Simulation summary

Within PBEsol, neutral interstitial H (H_i) in orthorhombic LiC (No. 71) (-1.2% biaxial strain in the (001) plane, 32-atom supercell) is found to have a net spin magnetisation per cell of 0.994 μ_B and a largest single-site spin moment (m_max) of 0.199 μ_B. An Al dopant on a Sn site (Al_Sn) in orthorhombic CFTS (Cu2FeSnS4) (No. 42) (substitution level 1/4) was studied in PBE (remark: doubtful), where its net spin magnetisation per cell equals 0.243 μ_B and its largest single-site spin moment (m_max) equals 3.280 μ_B. Within SCAN, a neutral In vacancy in InGa3P4 (R3m) (32-atom cell) (remark: doubtful: the moment doesn't fit the electron count, so bands are partly filled on this k-mesh) is found to have a net spin magnetisation per cell of 0.778 μ_B and a largest single-site spin moment (m_max) of 0.265 μ_B. Fe substituting for Sn (site 1 of 2) in Ba2SrSn3O9 (P4/mmm) (1 in 6) was studied in LAK (remark: doubtful), where its net spin magnetisation per cell equals 4 μ_B. Within PBE, Mg substituting for Bi (site 2 of 2) in a sheet of Bi2InSbS2Te4 (1 in 4) (remark: doubtful) is found to have a net spin magnetisation per cell of 0.059 μ_B and a largest single-site spin moment (m_max) of 0.004 μ_B. Within r2SCAN, a neutral Ga vacancy (V_Ga) in zinc-blende gallium arsenide (No. 216) (cell size N_atoms = 32) (remark: doubtful: the moment doesn't fit the electron count, so bands are partly filled on this k-mesh) is found to have a net spin magnetisation per cell of 1.889 μ_B and a largest single-site spin moment (m_max) of 0.117 μ_B. Within PBE, an Ag dopant on a Zn site (Ag_Zn) (site 3 of 4) in rhombohedral zinc sulphide (ZnS) (No. 160) (substitution level 1/16) (remark: doubtful: the moment doesn't fit the electron count, so bands are partly filled on this k-mesh) is found to have a net spin magnetisation per cell of 0.555 μ_B and a largest single-site spin moment (m_max) of 0.113 μ_B. An As dopant on a Te site (As_Te) (10-fold site) in triclinic K5Te3 (No. 2) (substitution level 1/12) was studied in revPBE (remark: doubtful: the moment doesn't fit the electron count, so bands are partly filled on this k-mesh), where its net spin magnetisation per cell equals 2 μ_B and its largest single-site spin moment (m_max) equals 1.350 μ_B. Within HSE06+D3(BJ), a Ga dopant on a Si site (Ga_Si) in willemite-II silicon nitride (No. 220) (8.33% Ga doping) (remark: doubtful) is found to have a net spin magnetisation per cell of 0.209 μ_B and a largest single-site spin moment (m_max) of 0.019 μ_B. A neutral Ga vacancy (V_Ga) in rhombohedral GaYO3 (No. 155) (cell size N_atoms = 40) was studied in PBE, where its net spin magnetisation per cell equals 3.002 μ_B and its largest single-site spin moment (m_max) equals 0.174 μ_B. A neutral Sn-on-I antisite defect (Sn_I) in cubic cesium hexaiodostannate (Cs2SnI6) (No. 225) (cell size N_atoms = 36) was studied in HSE06 (remark: doubtful), where its net spin magnetisation per cell equals 1 μ_B. Within PBE, Se substituting for N (site 8 of 8) in GeSi5N8 (Pm) (1 in 16) is found to have a net spin magnetisation per cell of 1 μ_B and a largest single-site spin moment (m_max) of 0.090 μ_B. Within r2SCAN, a neutral P vacancy (V_P) in rhombohedral TaLi2PO6 (No. 146) (cell size N_atoms = 40) (remark: doubtful: the moment doesn't fit the electron count, so bands are partly filled on this k-mesh) is found to have a net spin magnetisation per cell of 2.218 μ_B and a largest single-site spin moment (m_max) of 0.450 μ_B. P substituting for Te in Cd3S2Te (P3m1) (under -3% of biaxial strain in the (0001) plane (on the ordered crystal's own axes), 1 in 4) was studied in LDA (remark: doubtful: the moment doesn't fit the electron count, so bands are partly filled on this k-mesh), where its net spin magnetisation per cell equals 0.555 μ_B and its largest single-site spin moment (m_max) equals 0.084 μ_B. A neutral Al vacancy (V_Al) in zinc-blende aluminum phosphide (No. 216) (cell size N_atoms = 54) was studied in revPBE (remark: doubtful: the moment doesn't fit the electron count, so bands are partly filled on this k-mesh), where its net spin magnetisation per cell equals 1.248 μ_B and its largest single-site spin moment (m_max) equals 0.119 μ_B. A neutral Zn vacancy (V_Zn) (site 2 of 2) in monoclinic Zn2MgO3 (No. 4) (cell size N_atoms = 24) was studied in PBE, where its net spin magnetisation per cell equals 2 μ_B and its largest single-site spin moment (m_max) equals 0.355 μ_B. A neutral Sn vacancy (V_Sn) in monoclinic cadmium metastannate (CdSnO3) (No. 12) (cell size N_atoms = 30) was studied in WC, where its net spin magnetisation per cell equals 4 μ_B and its largest single-site spin moment (m_max) equals 0.865 μ_B. A Nb dopant on a Mo site (Nb_Mo) (next to 6 Se) in trigonal MoWSe3Te (No. 156) (substitution level 1/6) was studied in PBE0 (remark: doubtful), where its net spin magnetisation per cell equals 0.500 μ_B and its largest single-site spin moment (m_max) equals 0.185 μ_B. A Hg dopant on a Na site (Hg_Na) in rhombohedral NaNCO (No. 160) (substitution level 1/8) was studied in r2SCAN, where its net spin magnetisation per cell equals 1 μ_B and its largest single-site spin moment (m_max) equals 0.418 μ_B. Within PBEsol, Nb substituting for Ti (11-fold site) in HfTi3O8 (Cm) (11.1% Nb) (remark: doubtful: the moment doesn't fit the electron count, so bands are partly filled on this k-mesh) is found to have a net spin magnetisation per cell of 0.886 μ_B and a largest single-site spin moment (m_max) of 0.218 μ_B. Within HSEsol, an In dopant on a Ge site (In_Ge) in orthorhombic ordered Ge0.5Si0.5O2 (No. 20) (substitution level 1/4) (remark: doubtful) is found to have a net spin magnetisation per cell of 0.496 μ_B and a largest single-site spin moment (m_max) of 0.159 μ_B. Within revPBE+D3(BJ), neutral interstitial Cu (Cu_i) in tetragonal KO4I (No. 88) (cell size N_atoms = 24) is found to have a net spin magnetisation per cell of 1 μ_B and a largest single-site spin moment (m_max) of 0.416 μ_B. Within PBEsol+D3, an Al dopant on a Sn site (Al_Sn) in rhombohedral SnCdF6 (No. 148) (substitution level 1/4) is found to have a net spin magnetisation per cell of 1 μ_B and a largest single-site spin moment (m_max) of 0.157 μ_B. Within r2SCAN, Cl substituting for S (next to 3 Mg and 1 Zn) in Mg2CdZnS4 (R3m) (1 in 16) (remark: doubtful: the moment doesn't fit the electron count, so bands are partly filled on this k-mesh) is found to have a net spin magnetisation per cell of 0.779 μ_B and a largest single-site spin moment (m_max) of 0.150 μ_B. Within rSCAN, a neutral Al-on-P antisite defect (Al_P) (next to 1 Al and 3 Ga) in rhombohedral ordered Ga0.5Al0.5P (No. 160) (cell size N_atoms = 28) is found to have a net spin magnetisation per cell of 1.97 μ_B and a largest single-site spin moment (m_max) of 0.180 μ_B. A Ti dopant on an As site (Ti_As) in rhombohedral AsFeO3 (No. 160) (substitution level 1/6) was studied in PBE (remark: doubtful), where its net spin magnetisation per cell equals 0.235 μ_B and its largest single-site spin moment (m_max) equals 3.776 μ_B. Neutral interstitial H (H_i) in tetragonal zinc silicate (Zn2SiO4) (No. 122) (cell size N_atoms = 28) was studied in LDA (remark: doubtful), where its net spin magnetisation per cell equals 0.001 μ_B and its largest single-site spin moment (m_max) equals 0.000 μ_B. Within PBEsol, a neutral In vacancy (V_In) (site 1 of 3) in rhombohedral AlIn5N6 (No. 146) (cell size N_atoms = 24) is found to have a net spin magnetisation per cell of 3.001 μ_B. Within HSE06, a neutral Hg vacancy (V_Hg) (site 1 of 3) in trigonal Zn2Hg3CdTe6 (No. 156) (cell size N_atoms = 36) (remark: doubtful: the moment doesn't fit the electron count, so bands are partly filled on this k-mesh) is found to have a net spin magnetisation per cell of 0.997 μ_B and a largest single-site spin moment (m_max) of 0.085 μ_B. A neutral Se vacancy (V_Se) in rock-salt lead selenide (No. 225) (cell size N_atoms = 32) was studied in HSE06 (remark: doubtful), where its net spin magnetisation per cell equals 0.000 μ_B. A Bi dopant on a Se site (Bi_Se) in trigonal In4TeSeS2 (No. 156) (substitution level 1/4) was studied in PBE+D3(BJ) (remark: doubtful), where its net spin magnetisation per cell equals 0.314 μ_B and its largest single-site spin moment (m_max) equals 0.043 μ_B. A neutral Nb vacancy (V_Nb) in rhombohedral NbTaLi2O6 (No. 146) (cell size N_atoms = 40) was studied in PBEsol, where its net spin magnetisation per cell equals 5 μ_B and its largest single-site spin moment (m_max) equals 0.827 μ_B.